Task: estimate the LAK + Boltzmann transport result for chlorine adsorption system on fcc rhodium (100) with one adsorbed atom per cell (cell cross-section parallel to the surface: 116 Å²) (remark: the same calculation in r2SCAN missed its lab check).
Answer: surface diffuseness 1 − p (0 = fully specular) 0.576, Δρ·d per surface, thick-film limit 3.80 μΩ cm nm, σ_d (diffuse scattering, per defect) 15.7 Å² and excess ρ·t over the clean surface for a normalized defect density of 1 nm⁻² 1.04 μΩ cm nm

Task: estimate the DFT-PBEsol result for anatase-phase TiO2 in which 1 Ba and 2 Ta replace Ti atoms in a cell of 8 formula units (lowest-energy configuration found, zero stress, space group P2, axes of the ideal anatase cell with a ≤ b) (remark: the same calculation in PBEsol on the r2SCAN+rVV10 structure missed its lab check).
Answer: ε_∞ along a 5.45, ε^∞_bb 5.45 and high-frequency dielectric constant along c 5.04

Q: What does rev-vdW-DF2//r²SCAN+rVV10 give for the reaction O-[C3H9Si]* + Ru(EtCp)2 → O-Ru(EtCp)* + [C3H9Si]EtCp (Ru(EtCp)2 = bis(ethylcyclopentadienyl)ruthenium) at a full inhibitor layer of (dimethylamino)trimethylsilane (bound by SiMe3(NMe2) + H* → SiC3H9* + C2H7N; 2.5 per nm²), less one molecule per cell, on a-HfO2 with an OH site density of 6.7 sites/nm² (1.19 nm² supercell) (remark: not checked against measurements; one patch of a glass that a learned potential made)?
A: The reaction energy to the adsorbed products, relative to the separated reactants is 2.87 eV and the E(separated products) − E(separated reactants) is 3.18 eV.

Task: estimate the DFT-r2SCAN result for the point defect P_In in zinc-blende InP (F-43m) (q = +2, point group T_d) (remark: further local modes may be missing).
Answer: ⟨d(P–P)⟩ over 4 P neighbors of the defect P (64-site cell, single k-point) 2.266 Å and net spin magnetic moment 0 Bohr magnetons

Task: estimate the HSE06 (relaxed in HSE06) + transition-state theory with r²SCAN prefactors result for V_O in amorphous Ga-Zn-O (Ga:Zn = 5:1 at. ratio) (174-atom supercell, sample 3) (remark: a learned potential made the glass; not checked against measurements; corrected for the glass's own relaxation).
Answer: activation energy for defect diffusion (charge +2, 100–400 °C) 1.54 eV and base-10 logarithm of the diffusivity prefactor D_0 in cm²/s in the +2 charge state, 100–400 °C -1.3

Q: What does scalar-relativistic r²SCAN give for a single gas-phase pair of neutral V and Tc atoms (state: lowest found, ratio: interaction energy / unscreened nuclear repulsion energy) (remark: not checked against measurements)?
A: The screening function φ(0.6 Å) is 0.0394, the screening function φ(0.7 Å) is 0.0257 and the screening function φ(0.8 Å) is 0.0163.

Task: estimate the ωB97M-V//r²SCAN+rVV10 result for CO2 adsorbed on a free monolayer of MoS2 (coverage 0.72 per nm², intact) (remark: not checked against measurements).
Answer: adsorption energy (negative if bound) -0.20 eV

Q: What does HSE06-D3(BJ)//r²SCAN+rVV10 with a CCSD(T) cluster correction give for the etch step (*NH)(*O)2SiF + HF(g) + HF(g) → (*NH)(*O)SiF2 + *OH + HF(g) (HF breaking the Si-O back bond, with a second HF as the proton's relay; NH in place of one of the site's O neighbours) on hydroxylated α-cristobalite SiO2(101) (4.9 OH/nm², single silanols) (1.63 nm² surface cell) (remark: not checked against measurements; a better way to the gas may need less)?
A: The desorption energy of the gas-phase product is 0.47 eV.

Q: What does transition-state theory on r²SCAN+rVV10 give for bis(ethylcyclopentadienyl)ruthenium adsorbed on a full inhibitor layer of butyltrihydroxysilane (bound by Si(nBu)(OH)3 → SiC4H11O3* + ½ H2; 5.6 per nm²), less one molecule per cell, on clean TiN (100) facet (1.78 nm² supercell) (remark: not checked against measurements; with estimated vibrations)?
A: The Arrhenius desorption activation energy of the intact molecule at 250 °C is 0.54 eV, the log10(A_des / s⁻¹) for molecular desorption at 250 °C is 18.2, the log10 of the rate constant for non-dissociative desorption in s⁻¹ at 150 °C is 11.8 and the log10 of the rate constant for non-dissociative desorption in s⁻¹ at 250 °C is 13.0.

Task: estimate the DFT-r2SCAN result for an O atom (neighbours Ga at 1.88 Å (which has 4 O), Ga at 1.97 Å (5 O), In at 2.24 Å (5 O), In at 2.55 Å (6 O)) in InGaZnO4 quenched into the amorphous state at 270 K ps⁻¹ (sample 3, generated by quenching, no defect introduced) (remark: not checked against measurements; a learned potential made the glass).
Answer: initial-state contribution to the O 1s binding energy shift from the average over O atoms in the defect-free film 0.22 eV

Task: estimate the rev-vdW-DF2 result for an adlayer of atomic O on Al-terminated Al3Ta(110) (1.4 nm² cell) (remark: the surface itself rearranges; lies above a mixture of thinner and denser layers in rev-vdW-DF2).
Answer: work function at a coverage of 12.9 per nm² 5.31 eV

Q: What does r²SCAN+rVV10 on rev-vdW-DF2 geometries give for an ordered monolayer of the phosphonic acid C10H6F17O3P (R-PO(OH)2 → RPO3H* + ½ H2, R = 1H,1H,2H,2H-perfluorodecyl) on pristine (110) facet of Mo (2.38 × 10¹⁴ molecules/cm², 1 per cell) (remark: not checked against measurements)?
A: The per-molecule reaction energy ΔE_r (from the uncoated surface and gaseous reactant, ΔE_r < 0 favorable) is -3.61 eV and the work function of the bare surface is 4.76 eV.

Task: estimate the r²SCAN+rVV10 result for the reaction SiMe3(NEt2) → C7H18NSi* + H* (by C-H scission; SiMe3(NEt2) = (diethylamino)trimethylsilane) on clean (110) surface of tungsten (1.13 nm² supercell) (remark: not checked against measurements).
Answer: ΔE_r for forming the adsorbed products from the non-interacting reactants, with the surface annealed -2.36 eV

Task: estimate the RPBE+D4 result for S substituting for Al at the coincidence interface of Al-terminated θ-CuAl2(001) with two sheets of graphene (one solute atom in 1.08 nm², cells matched 3:20 at the surfaces, in-plane twist 15°, graphene strains 3.5% and -0.4%) (remark: not checked against measurements; an idealized interface, with no sites tried inside the graphene; the solute relaxes over 1 Å off that site).
Answer: E_seg,min (from a substitutional site in bulk CuAl2, negative if bound) -1.29 eV

Q: What does transition-state theory on rev-vdW-DF2//r²SCAN+rVV10 give for RuO4 adsorbed on a full inhibitor layer of ethanol (bound by EtOH → C2H5O* + ½ H2; 4.7 per nm²) on bare Cu(111) (1.48 nm² cell) (remark: not checked against measurements; the inhibitors move aside, over an unknown barrier; with estimated vibrations)?
A: The Arrhenius desorption activation energy of the intact molecule at 250 °C is 2.30 eV, the log10 of the rate constant for non-dissociative desorption in s⁻¹ at 150 °C is -10.4, the log10 of the rate constant for non-dissociative desorption in s⁻¹ at 250 °C is -5.1 and the log10 of the rate constant for non-dissociative desorption in s⁻¹ at 350 °C is -1.6.

Task: estimate the DFT-r2SCAN result for layered h-AlN (constrained flat) doped with 2.08 cat.% Mg and with O on 2.08% of the anion sites (fully relaxed Al47MgN47O supercell, one special quasi-random structure) (remark: not checked against measurements).
Answer: lattice parameter a 3.296 Å and unit-cell edge c 4.146 Å

Task: estimate the harmonic transition-state theory on rev-vdW-DF2 result for the reaction SiFCH3* → CH3* + SiF* on Si-terminated C49-TiSi2(021) (axes a < c < b) (remark: this method missed its lab check on barriers).
Answer: log10(k_f/s⁻¹) at 200 °C 0.1, log10(k_f/s⁻¹) at 300 °C 2.2, log10(k_f/s⁻¹) at 400 °C 3.7 and log10 of the reverse rate coefficient in s⁻¹ per surface site at 300 °C, for unit coverages of the reacting species -1.3

Task: estimate the DFT-r2SCAN result for Au migration by the interstitial mechanism in diamond cubic Si (Fd-3m) (path: the lowest for long-range travel, charge +1) (remark: this method missed its lab check).
Answer: activation energy for migration under hydrostatic strain, volume change -1.5% 0.142 eV, activation energy for migration under hydrostatic strain, volume change +1.5% 0.212 eV, diffusion barrier with -2% equibiaxial strain applied in the (001) plane (most favourable orientation) 0.106 eV, diffusion barrier with +2% equibiaxial strain applied in the (001) plane (most favourable orientation) 0.222 eV, minimum hopping barrier among orientations at ε = -1% under uniaxial stress σ ∥ [110] 0.168 eV and minimum hopping barrier among orientations at ε = +1% under uniaxial stress σ ∥ [110] 0.195 eV

Q: What does r²SCAN+rVV10 give for a 5-layer stack of WS2 in AbA BcB CbC BcB CaC stacking (stacking written from the bottom layer up, anion sites capitalized)?
A: The in-plane lattice constant held at the single-layer value is 3.173 Å.

Q: What does ωB97M-V/SMD//B3LYP-D4 give for the Si-Ge bond-breaking step in wet etching of SiGe (modeled by the SiH(GeH3)F-GeH3 cluster) by liquid water (pure water, 3 explicit water molecules added, via the associative pathway) (remark: this method missed its lab check)?
A: The G_rel of the reactant complex (RC) at 25 °C, with the infinitely separated reactants set to zero is 20.9 kJ/mol, the Gibbs free energy of the first intermediate (adduct) relative to the separated reactants at 25 °C is 69.5 kJ/mol, the G_rel(TS2) at 25 °C (Si–Ge bond rupture, isolated reactants = 0) is 72.0 kJ/mol, the ΔG of the second intermediate vs. separated reactants (bond broken, new group bound to the center, 25 °C) is 67.4 kJ/mol and the relative Gibbs energy of the post-reaction complex (25 °C, separated reactants as zero) is -73.0 kJ/mol.

Q: What does r²SCAN-D4//ωB97X-D3(BJ) give for gaseous SiH2(C2H4) (name: (ethylene)dihydridosilicon) (remark: not checked against measurements)?
A: The vertical IP is 9.14 eV and the adiabatic IE is 8.26 eV.

Task: estimate the DFT-r2SCAN result for Cu_i migration in hexagonal Hf (P6_3/mmc).
Answer: local magnetic moment on Cu in the most stable configuration 0.0 Bohr magnetons, ΔV_rel (ground state) 17.9 Å³ and minimum Cu-Hf distance in the ground state 2.40 Å

Task: estimate the ωB97M-V//ωB97X-D3(BJ) result for the gas-phase dissociative ionization e⁻ + InMe(OtBu) → InMe + OtBu⁺ (rearranged) + 2 e⁻ (remark: not checked against measurements).
Answer: thermochemical reaction threshold ΔE(0 K) 7.75 eV

Task: estimate the r²SCAN+rVV10 result for Mg-doped polar orthorhombic ZrO2 (Pca2₁) with Mg on 3.12% of cation sites and charge-compensating vacancies on 1.56% of O sites ((001)-oriented film, ε = +1% (biaxial), one Zr31MgO63 special quasirandom structure, monodomain, x1 along the long cell axis, x3 along P referenced to fluorite) (remark: not checked against measurements).
Answer: substrate-clamped piezoelectric constant d33,f in the out-of-plane direction -5.05 pm/V